| compound | case | method | remark | result |
|---|---|---|---|---|
| a free-standing (001) film of 6 cation layers cut from antipolar orthorhombic (Pbca) ZrO2 | indexed on a 10.1 × 5.3 × 5.1 Å cell, with 2 × (O replaced by NH) on each face per 53 Å² cell | LDA on r2SCAN+rVV10 geometries | not checked against measurements; the bare film is only metastable | reaction energy relative to the bare film per O replaced by NH, with NH3 consumed and H2O released (negative if favorable) 0.981 eV |
| a free-standing (001) film of 6 cation layers cut from tetragonal (P42/nmc) Hf0.5Zr0.5O2 | indexed on a 3.6 × 3.6 × 5.2 Å cell, Hf and Zr in alternate planes, with 2 NH3 taken up on each face per 26 Å² cell | r2SCAN on r2SCAN+rVV10 geometries | not checked against measurements; the bare film is only metastable; it may have no barrier to the lower form; only metastable | ΔE per adsorbed NH3 with respect to the clean film (negative when adsorption is favored) -0.717 eV |
| freestanding (101)-oriented HfO2 thin film 12 cation layers thick, cut from the ferroelectric orthorhombic Pca2_1 phase | polar axis along c, 3 H2O adsorbed on each surface and 1 H⁺ transferred from the positive to the negative surface per 36 Å² cell | LDA on r2SCAN+rVV10 geometries | not checked against measurements; the bare film is only metastable | H2O adsorption energy per cell relative to the bare film (negative = favorable) -12.745 eV |